At the r²SCAN+U level, triclinic CaCrP2O7 (P-1, No. 2) shows a mean Bader charge (Ca) of 1.68 e, a mean Bader charge (Cr) of 1.54 e, a mean Bader charge (P) of 3.88 e and a mean Bader charge (O) of -1.57 e.
At the r²SCAN+rVV10 level, FrAuNpTe3 (Cmcm) shows a net magnetic moment of 0.0 μB/atom.
According to r2SCAN, monoclinic La2PdPt (P21/m, No. 11) has a shear modulus of 20.2 GPa, a Young's modulus of 55.8 GPa, a Poisson ratio of 0.38, a density of 9.45 g/cm³, a hydrostatic bulk modulus of 79.2 GPa and a universal anisotropy index of 0.62.
At the r2SCAN level, monoclinic Sc2CuSi2 (C2/m, No. 12) shows an elastic constant (C44) of 82.3 GPa, an elastic constant (C55) of 77.3 GPa, an elastic constant (C66) of 80.6 GPa, an elastic constant (C15) of 2.3 GPa, an elastic constant (C25) of 5.9 GPa and an elastic constant (C35) of 4.3 GPa.
According to r²SCAN+U, perovskite NaVF3 has a bulk over shear modulus of 2.32, a longitudinal sound speed of 5.65 km/s, a transverse sound speed of 2.96 km/s, a mean sound speed of 3.31 km/s, a Debye temperature of 428 K and a minimum lattice thermal conductivity of 1.2 W/(m K).
According to r²SCAN+U, triclinic Mn12O7F17 (P1, No. 1) has a nearest neighbours (Mn–O) of 1.82 Å and a nearest neighbours (Mn–F) of 1.94 Å.
At the r2SCAN level, rhombohedral Cs2RuTe3O12 (R-3m, No. 166) shows a hole mass (in the ab plane) of 7.2 m_e and a hole mass (along c) of 12 m_e.
According to r2SCAN, tetragonal W2Mo3 (I4/mmm, No. 139) has a bulk modulus of 292 GPa.